{"compound": "α-cristobalite SiO2(101) surface with a single-silanol density of 4.9 nm⁻²", "system": "reaction O-Ta(NMe2)4* + H2O → O-Ta(NMe2)3(OH)* + HNMe2 (co-reactant's ligand exchange; following O-H* + Ta(NMe2)5 → O-Ta(NMe2)4* + HNMe2; the grafted Ta is bonded to one O of the surface), 1.63 nm² simulation cell", "method": "HSE06-D3(BJ)//r2SCAN+rVV10", "remark": "r2SCAN+rVV10 missed its lab check on barriers", "barrier height referenced to the adsorbed state [eV]": 0.44, "ETS relative to separated reactants [eV]": -0.24, "reverse activation barrier measured from the adsorbed final state [eV]": 1.08, "Ea,overall incl. desorption (largest energy increase from any state to a later one) [eV]": 0.93}
{"compound": "cubic iridium", "space_group": "#225", "system": "He at a vacancy trap site, 12 Ir neighboring He, counting the cost of forming the vacancy, relative to gas-phase He", "method": "PBEsol on rescaled r2SCAN geometries", "remark": "not checked against measurements", "heat of solution without zero-point correction [eV]": 3.34, "solution energy E_sol with r²SCAN ZPE [eV]": 3.43}
{"compound": "lutetium-doped wurtzite GaN (16.7% of cation sites)", "system": "(0001) film with εxx = εyy = +3% in the film plane, one Ga40Lu8N48 SQS supercell, all dipoles reversed together via the layered hexagonal structure", "method": "r2SCAN+rVV10", "cell volume per cation at the saddle point [Å3]": 23.36, "c/a ratio at the transition state": 1.418, "theoretical electronic band gap (at the transition state) [eV]": 1.7}
{"compound": "reaction SiI4* → SiI3* + I* on Si-terminated ZrSi2(021) (axes c < a < b)", "method": "optB88-vdW//rev-vdW-DF2", "remark": "the same calculation in rev-vdW-DF2 missed its lab check; the barrier may be far too high, as the path may not begin at the reactant's lowest pose; it probably has a faster way to split; no saddle, as the path falls straight to the products", "barrier along the proposed path, relative to the adsorbed reactant [eV]": 0.53, "E_max(proposed path) − E(gas-phase reactant) [eV]": -1.12}
{"compound": "O vacancy with added NH near the interface of amorphous Al2O3 on bixbyite In2O3(001)", "system": "0.0 Å inside the bixbyite In2O3 layer, measured from interface 1", "method": "r²SCAN", "remark": "one site in one model; this method missed its lab check", "relaxed N-H bond length, charge 0 [Å]": 1.018, "harmonic N-H stretch wavenumber, charge state 0 [cm-1]": 3467, "anharmonic nitrogen-hydrogen stretching wavenumber, charge 0 [cm-1]": 3313, "harmonic ω(N-D) at charge state 0 [cm-1]": 2534, "anharmonic N-D stretching frequency, charge state 0 [cm-1]": 2451}
{"compound": "transition state for the protolysis reaction TaCl5 + (CH3)3CNH2 → Ta((CH3)3CNH)Cl4 + HCl in the gas phase", "system": "S = 0 pathway", "method": "ωB97X-D3(BJ)", "bond-forming H···Cl distance [Å]": 1.37, "MBO of the forming H–Cl bond": 0.76}
{"compound": "the gas-phase dissociative electron attachment e⁻ + SiHMeCl → SiMeCl + H⁻", "method": "B2GP-PLYP-D3(BJ)//ωB97X-D3(BJ)", "remark": "not checked against measurements", "thermochemical onset at 0 K [eV]": 1.92}
{"compound": "amorphous InGaZnO4 of low density (4.75 g/cm³)", "system": "O atom (neighbours Ga at 1.84 Å (which has 4 O), Ga at 1.84 Å (4 O), In at 2.18 Å (5 O)), defect-free, quenched sample 2, 1 eV broadening, energy scale calibrated to ZnO's measured peak", "method": "LAK with a full core hole on r2SCAN geometries", "remark": "not checked against measurements; a learned potential made the glass", "cross-section at the top of the only O K-edge NEXAFS peak [Mb]": 0.98}
{"compound": "splitting of chemisorbed CH3C into adsorbed CH2C and a hydrogen adatom on Al-terminated Al3Ta(110)", "method": "optB88-vdW//rev-vdW-DF2", "remark": "not checked against measurements", "reaction energy with each species adsorbed separately [eV]": 0.54}
{"compound": "4H-SiC(000-1):H surface", "system": "reaction SiH3(g) + H* → SiH4(g) (abstraction by a radical) at a surface C atom, computational cell spanning 0.98 nm^2", "method": "transition-state theory on RPBE//r2SCAN+rVV10", "remark": "r2SCAN+rVV10 missed its lab check on barriers", "log10 of the reaction rate per free site (s⁻¹) from the gas phase at 1 Torr and 1100 °C": 2.4, "log10 of the reaction rate per free site (s⁻¹) from the gas phase at 1 Torr and 1350 °C": 2.8, "log10 of the reaction rate per free site (s⁻¹) from the gas phase at 1 Torr and 1600 °C": 3.2}
{"compound": "Tl", "space_group": "P63/mmc", "method": "r²SCAN", "unit cell dimension a [Å]": 3.543, "cell length c [Å]": 5.545, "expt.": "a = 3.46, c = 5.52 Å (hcp, 298 K)"}
{"compound": "5-atom nickel nucleus on the clean GaN(10-10) surface", "system": "lowest-lying isomer found, unreacted with the support", "method": "GGA-PBEsol", "remark": "the same calculation in r2SCAN+rVV10 missed its lab check", "cluster binding energy per atom vs. separated adatoms on the surface (positive = bound) [eV]": 0.90, "ΔE for detaching one adatom to infinite separation on the surface [eV]": 1.20, "excess energy per atom relative to the bulk metal [eV]": 1.29, "E_bind per atom, free-atom reference (positive = stable) [eV]": 4.17, "energy to split into supported clusters of 3 and 2 atoms [eV]": 1.16}
{"compound": "a free-standing (001) film of 6 cation layers cut from polar orthorhombic (Pca21) HfO2", "system": "polar axis c, 1×2 cell, with 2 × (OH⁻ added on the positive face and H⁺ added on the negative face), doped with 2 In for Hf and 1 O vacancy per 52 Å² cell, dopants in the middle layers", "method": "one-shot HSE06 on r2SCAN+rVV10 orbitals and geometries", "remark": "not checked against measurements; sensitive to the arrangement of H; the k-mesh can miss a band edge", "ionisation energy of the positively polarised face [eV]": 7.45, "ionisation energy at the polarisation's negative face [eV]": 7.82, "electron affinity of the positive polar surface [eV]": 2.17, "P− surface electron affinity [eV]": 2.55, "theoretical electronic band gap (counting any surface states) [eV]": 5.3}
{"compound": "*CH3NHCH2 → *CH3NHCH + *H over Co(0001)", "method": "optB88-vdW//rev-vdW-DF2", "remark": "the same calculation in rev-vdW-DF2 missed its lab check", "activation energy (Ea) relative to the adsorbed reactant state [eV]": 0.56}
{"compound": "gas-phase reaction GaEt3 → GaHEt2 + C2H4", "method": "transition-state theory on ωB97M-V//PBE0-D3(BJ)", "remark": "not checked against measurements", "log10 k∞ (s⁻¹) at 200 °C": -3.5, "log10 k∞ (s⁻¹) at 300 °C": -0.6, "log10 k∞ (s⁻¹) at 400 °C": 1.4}
{"compound": "polar dissociation of an isolated C2F3 molecule to C2F2⁺ and F⁻ by electron impact", "system": "parent molecule: trifluorovinyl radical", "method": "ωB97M-V//ωB97X-D3(BJ)", "remark": "not checked against measurements", "thermochemical onset at 0 K [eV]": 10.71}